Calculations on LiHg2Si2 in P4/mbm, tetragonal with PBE yield a formation energy per atom of 0.2 eV atom⁻¹.

Calculations on TaMoN2 in R-3m, rhombohedral with PET-OMat-S (machine-learned potential) (remark: doubtful: it relaxed to a cell whose proportions differ from the given one's by over 8%) yield a formation energy per atom of -0.5 eV atom⁻¹.

Calculations on SnPBr in P3m1, trigonal with LDA (remark: doubtful: it includes the strain energy of another functional's geometry) yield a formation energy per atom of -0.3 eV atom⁻¹.

Calculations on Mo4InS8 in F-43m, cubic with PBE (remark: doubtful: it includes the strain energy of another functional's geometry) yield a formation energy per atom of -0.8 eV atom⁻¹.

With PBEsol, we obtain for NbCrCN in P3m1, trigonal (remark: doubtful: it includes the strain energy of another functional's geometry) a formation energy per atom of -0.6 eV atom⁻¹.

Calculations on Ag4BN2Cl in P4/mmm with MACE-MPA-0 (machine-learned potential) yield a formation energy per atom of 0.1 eV atom⁻¹.

Calculations on HfNi6Ge4Si2 in P6/mmm with PBE yield a formation energy per atom of -0.4 eV atom⁻¹.

Calculations on HoMo3Ni9 in Imm2, orthorhombic with PBE yield a formation energy per atom of -0.2 eV atom⁻¹.

Calculations on InBa2NbO6 in P4/mmm, tetragonal with r2SCAN (remark: doubtful: it includes the strain energy of another functional's geometry) yield a formation energy per atom of -2.8 eV atom⁻¹.

With SevenNet-0 (machine-learned potential), we obtain for BiGaO3 in R-3c, rhombohedral a formation energy per atom of -1.5 eV atom⁻¹.

With PET-MAD-S 1.6 (machine-learned potential), we obtain for AlGaSe2Te in R3m, rhombohedral (remark: doubtful: it includes the strain energy of another functional's geometry) a formation energy per atom of -0.5 eV atom⁻¹.

With PBE+U, we obtain for TlMnTaO4 in P4322, tetragonal a formation energy per atom of -2.3 eV atom⁻¹.

Calculations on ZrSi2CGe2 in P3m1, trigonal with PBE yield a formation energy per atom of 0.2 eV atom⁻¹.

Calculations on Ho3PtNi2Si3 in P-62m, hexagonal with PBE yield a formation energy per atom of -0.8 eV atom⁻¹.

With PBE+D3(BJ), we obtain for In2Ga3AlSb6 in P3m1, trigonal a formation energy per atom of -0.1 eV atom⁻¹.

With SevenNet-0 (machine-learned potential), we obtain for PtCu5 in C2/m a formation energy per atom of -0.1 eV atom⁻¹.